{"formula": "Ni5Au", "sg": "P4/mmm", "xc": "PET-OMat-S (machine-learned potential)", "modulus of rigidity (Hill average) [GPa]": 63.05, "E_VRH [GPa]": 170.0, "elastic tensor component C11 [GPa]": 279.5, "elastic tensor component C12 [GPa]": 131.8, "elastic tensor component C13 [GPa]": 167.1, "elastic tensor component C33 [GPa]": 201.4}
{"formula": "Cd4HgSSeTe3", "sg": "Cm", "xc": "Stillinger-Weber (force field)", "modulus of rigidity (Hill average) [GPa]": 23.11, "E_VRH [GPa]": 59.67, "Γ-point frequency of the computational cell's topmost phonon branch [1/cm]": 343.9, "mixing enthalpy with respect to Cm Cd5SSeTe3 and Cm Hg5SSeTe3 [meV atom⁻¹]": -11.38, "isotropic Poisson ratio (VRH)": 0.291, "longitudinal wave velocity of the polycrystalline aggregate [km/s]": 3.556}
{"formula": "LaMnAs", "sg": "P4/nmm", "xc": "r2SCAN+D3(BJ)", "remark": "doubtful", "modulus of rigidity (Hill average) [GPa]": 44.97, "E_VRH [GPa]": 111.4, "elastic tensor component C11 [GPa]": 142.0, "elastic tensor component C12 [GPa]": 57.87, "elastic tensor component C13 [GPa]": 40.23, "elastic tensor component C33 [GPa]": 96.50}
{"formula": "TiRhAg", "sg": "C2/c, monoclinic", "xc": "PET-OMat-S (machine-learned potential)", "modulus of rigidity (Hill average) [GPa]": 30.88, "E_VRH [GPa]": 86.79, "isotropic Poisson ratio (VRH)": 0.405, "longitudinal wave velocity of the polycrystalline aggregate [km/s]": 4.632, "polycrystalline transverse sound velocity [km/s]": 1.848, "Debye temperature Θ_D from the average sound velocity [K]": 248.2}
{"formula": "Ra2SrHf2O7", "sg": "I4/mmm, tetragonal", "xc": "PET-MAD-S 1.6 (machine-learned potential)", "modulus of rigidity (Hill average) [GPa]": 65.64, "E_VRH [GPa]": 166.6, "elastic tensor component C11 [GPa]": 264.2, "elastic tensor component C12 [GPa]": 63.74, "elastic tensor component C13 [GPa]": 61.09, "elastic tensor component C33 [GPa]": 193.2}
{"formula": "Nb3Ru4Cu", "sg": "I4/mmm", "xc": "SevenNet-0 (machine-learned potential)", "modulus of rigidity (Hill average) [GPa]": 29.80, "E_VRH [GPa]": 85.32, "elastic tensor component C11 [GPa]": 263.4, "elastic tensor component C12 [GPa]": 164.5, "elastic tensor component C13 [GPa]": 195.0, "elastic tensor component C33 [GPa]": 236.1}
{"formula": "VMn3Ge2C2", "sg": "P3m1, trigonal", "xc": "PET-OMat-S (machine-learned potential)", "modulus of rigidity (Hill average) [GPa]": 73.24, "E_VRH [GPa]": 191.3, "elastic tensor component C11 [GPa]": 259.5, "elastic tensor component C12 [GPa]": 110.2, "elastic tensor component C13 [GPa]": 120.9, "elastic tensor component C33 [GPa]": 255.7}
{"formula": "LaCoBN", "sg": "P4/nmm, tetragonal", "xc": "MACE-MPA-0 (machine-learned potential)", "modulus of rigidity (Hill average) [GPa]": 63.18, "E_VRH [GPa]": 165.3, "elastic tensor component C11 [GPa]": 229.8, "elastic tensor component C12 [GPa]": 124.7, "elastic tensor component C13 [GPa]": 94.30, "elastic tensor component C33 [GPa]": 212.6}
{"formula": "SnGe2S5Te", "sg": "P1, triclinic", "xc": "rVV10", "modulus of rigidity (Hill average) [GPa]": 15.61, "E_VRH [GPa]": 41.05, "isotropic Poisson ratio (VRH)": 0.315}
{"formula": "Na3TeO4Cl", "sg": "P-43m, cubic", "xc": "GGA-PBEsol", "modulus of rigidity (Hill average) [GPa]": 7.75, "E_VRH [GPa]": 21.62, "elastic tensor component C11 [GPa]": 50.99, "elastic tensor component C12 [GPa]": 25.65, "elastic tensor component C44 [GPa]": 5.52}
{"formula": "MgZrFe4", "sg": "F-43m", "xc": "PET-OMat-S (machine-learned potential)", "modulus of rigidity (Hill average) [GPa]": 77.06, "E_VRH [GPa]": 184.8, "elastic tensor component C11 [GPa]": 192.1, "elastic tensor component C12 [GPa]": 57.67, "elastic tensor component C44 [GPa]": 84.43, "isotropic Poisson ratio (VRH)": 0.199}
{"formula": "TaW2Ti", "sg": "Imm2, orthorhombic", "xc": "EAM (force field)", "modulus of rigidity (Hill average) [GPa]": 97.40, "E_VRH [GPa]": 252.5, "isotropic Poisson ratio (VRH)": 0.296, "longitudinal wave velocity of the polycrystalline aggregate [km/s]": 4.773, "polycrystalline transverse sound velocity [km/s]": 2.568, "Debye temperature Θ_D from the average sound velocity [K]": 333.5}
{"formula": "Ni3PdZn8", "sg": "Pm-3m", "xc": "MACE-MPA-0 (machine-learned potential)", "modulus of rigidity (Hill average) [GPa]": 12.63, "E_VRH [GPa]": 36.05, "elastic tensor component C11 [GPa]": 98.29, "elastic tensor component C12 [GPa]": 74.74, "elastic tensor component C44 [GPa]": 13.24, "isotropic Poisson ratio (VRH)": 0.427}
{"formula": "Zr3NbTi4Ge4", "sg": "Amm2", "xc": "PET-OMat-S (machine-learned potential)", "modulus of rigidity (Hill average) [GPa]": 65.97, "E_VRH [GPa]": 169.3, "Γ-point frequency of the computational cell's topmost phonon branch [1/cm]": 316.1, "mixing enthalpy with respect to I4/mmm NbTiGe and I4/mmm ZrTiGe [meV atom⁻¹]": -1.006, "isotropic Poisson ratio (VRH)": 0.283, "longitudinal wave velocity of the polycrystalline aggregate [km/s]": 5.742}
{"formula": "NaLaHf2O6", "sg": "R3, rhombohedral", "xc": "SevenNet-l3i5 (machine-learned potential)", "modulus of rigidity (Hill average) [GPa]": 67.83, "E_VRH [GPa]": 175.5, "elastic tensor component C11 [GPa]": 272.8, "elastic tensor component C12 [GPa]": 115.9, "elastic tensor component C13 [GPa]": 88.34, "elastic tensor component C33 [GPa]": 181.9}
{"formula": "MoNiGa", "sg": "I4mm, tetragonal", "xc": "MACE-MPA-0 (machine-learned potential)", "modulus of rigidity (Hill average) [GPa]": 57.27, "E_VRH [GPa]": 155.2, "elastic tensor component C11 [GPa]": 304.4, "elastic tensor component C12 [GPa]": 158.6, "elastic tensor component C13 [GPa]": 159.5, "elastic tensor component C33 [GPa]": 165.2}
{"formula": "Li2ZnSiS4", "sg": "Pmn2_1, orthorhombic", "xc": "GGA-PBEsol", "modulus of rigidity (Hill average) [GPa]": 19.44, "E_VRH [GPa]": 51.32, "isotropic Poisson ratio (VRH)": 0.320, "longitudinal wave velocity of the polycrystalline aggregate [km/s]": 5.337, "polycrystalline transverse sound velocity [km/s]": 2.747}
{"formula": "Ba2CdCaSe4", "sg": "P2/m, monoclinic", "xc": "SevenNet-l3i5 (machine-learned potential)", "modulus of rigidity (Hill average) [GPa]": 14.00, "E_VRH [GPa]": 37.78, "isotropic Poisson ratio (VRH)": 0.349, "longitudinal wave velocity of the polycrystalline aggregate [km/s]": 3.459, "polycrystalline transverse sound velocity [km/s]": 1.666, "Debye temperature Θ_D from the average sound velocity [K]": 178.3}
{"formula": "CsRb2SbF6", "sg": "R3, rhombohedral", "xc": "PET-MAD-S 1.6 (machine-learned potential)", "modulus of rigidity (Hill average) [GPa]": 6.06, "E_VRH [GPa]": 16.78, "elastic tensor component C11 [GPa]": 41.56, "elastic tensor component C12 [GPa]": 27.32, "elastic tensor component C13 [GPa]": 14.19, "elastic tensor component C33 [GPa]": 31.00}
{"formula": "GaTaO4 (gallium tantalate)", "sg": "F-43m, cubic", "xc": "PET-OMAD-S (machine-learned potential)", "modulus of rigidity (Hill average) [GPa]": 17.03, "E_VRH [GPa]": 48.18, "elastic tensor component C11 [GPa]": 107.5, "elastic tensor component C12 [GPa]": 86.87, "elastic tensor component C44 [GPa]": 23.82, "isotropic Poisson ratio (VRH)": 0.414}
{"formula": "Hf3VC4", "sg": "Pm-3m, cubic", "xc": "PET-MAD-S 1.6 (machine-learned potential)", "modulus of rigidity (Hill average) [GPa]": 174.5, "E_VRH [GPa]": 419.4, "Γ-point frequency of the computational cell's topmost phonon branch [1/cm]": 607.1, "mixing enthalpy with respect to Fm-3m HfC and Fm-3m VC [meV atom⁻¹]": 103.1, "isotropic Poisson ratio (VRH)": 0.202, "longitudinal wave velocity of the polycrystalline aggregate [km/s]": 6.437}
{"formula": "Cd4HgS3Se2", "sg": "Imm2, orthorhombic", "xc": "PET-OMat-S+D3(BJ) (machine-learned potential)", "modulus of rigidity (Hill average) [GPa]": 14.88, "E_VRH [GPa]": 40.89, "isotropic Poisson ratio (VRH)": 0.374, "longitudinal wave velocity of the polycrystalline aggregate [km/s]": 3.624, "polycrystalline transverse sound velocity [km/s]": 1.626, "Debye temperature Θ_D from the average sound velocity [K]": 182.8}
{"formula": "Ba2Au3Ga", "sg": "Pmm2, orthorhombic", "xc": "PET-MAD-S 1.6 (machine-learned potential)", "modulus of rigidity (Hill average) [GPa]": 19.23, "E_VRH [GPa]": 51.17, "isotropic Poisson ratio (VRH)": 0.330, "longitudinal wave velocity of the polycrystalline aggregate [km/s]": 2.882, "polycrystalline transverse sound velocity [km/s]": 1.451, "Debye temperature Θ_D from the average sound velocity [K]": 158.9}
{"formula": "Cs2AuPbF6", "sg": "Fm-3m, cubic", "xc": "SevenNet-l3i5 (machine-learned potential)", "modulus of rigidity (Hill average) [GPa]": 8.94, "E_VRH [GPa]": 25.17, "elastic tensor component C11 [GPa]": 54.02, "elastic tensor component C12 [GPa]": 41.52, "elastic tensor component C44 [GPa]": 11.36, "isotropic Poisson ratio (VRH)": 0.408}